DFT results

HISS + one-dimensional multiphonon theory with HSE06 coupling predicts that vanadium (V, which isn't a vacancy) on Si's site next to a vacancy of Si in 4H-SiC (P63mc) (on the hexagonal site of Si and the quasi-cubic site of Si, net spin 2 μB at charge -1 and 1 μB at charge -2) (remark: the spin is unsure; a lower electronic state was found; from an extrapolated curve; such values missed their lab check badly, and real capture can be far faster) has an electron capture cross section by direct multiphonon emission at 300 K for the defect in charge state -1 of 4.5e-19 cm².